{"compound": "CsCl-type RuSi", "space_group": "Pm-3m", "system": "Li substituting for Si, 1 in 16", "method": "r²SCAN+rVV10", "remark": "doubtful", "substitution energy [eV]": -0.52}
{"compound": "TaSn2", "space_group": "I4/mcm", "system": "Al at the Sn position (Al_Sn), site fraction 1/16", "method": "r²SCAN+SOC", "remark": "doubtful: it includes the strain energy of another functional's geometry", "substitution energy [eV]": 0.04}
{"compound": "ordered GaTe0.5S0.5", "space_group": "Cm", "system": "Si at the Ga position (Si_Ga) (site 1 of 6), site fraction 1/18", "method": "r²SCAN+rVV10", "remark": "doubtful", "substitution energy [eV]": 1.58}
{"compound": "Ti4Al3", "space_group": "Cmmm", "system": "Si substituting for Al, 1 in 12", "method": "hybrid DFT (HSE06)", "substitution energy [eV]": -0.62}